When the point defect V_Cu[0] in AlCuPt2 in Pmmm (32-atom cell, μi = μi(pure element)) is calculated with PET-OMAD-S (machine-learned potential), the energy of formation is 0.97 eV.

We ran hybrid DFT (HSE06) on Al6Rh3Co2Ru in Pmm2 and found that its calculated energy band gap is 0.00 eV.

When a (0 0 1)-oriented ordered Hf0.5Ti0.5N surface in I4_1/amd (6.5 Å slab) is calculated with DFT (LDA), the N(E) within ~0.2 eV of EF is 0.412 states/eV per atom.

When a (0 0 1)-oriented Hägg carbide χ-Fe5C2 surface (7.3 Å slab) is calculated with hybrid DFT (HSE06), the magnetic moment per atom is 1.81 Bohr magnetons per atom.

When the (100) surface of Nb4CrN5 in I4/m (3.4 Å film) is calculated with hybrid DFT (HSE06), the N(E) within ~0.2 eV of EF is 0.281 states/eV per atom and the spin polarization around the Fermi energy is -33.59 %.

When a (1 0 0)-oriented AlIn2NAs2 surface in I-4m2 (5.9 Å slab) is calculated with DFT (PBEsol), the CBM depth below vacuum is 4.61 eV.

When Sr substituting for Ba (10-fold site) in Ba2CdS3 in Pnma (1 in 16) is calculated with r2SCAN+D3(BJ), the substitution energy is 0.25 eV.

We ran DFT (r2SCAN) on the (001) surface of ScNbGe in I4/mmm (14.8 Å film) and found that its N(E) within ~0.2 eV of EF is 0.792 states/eV per atom.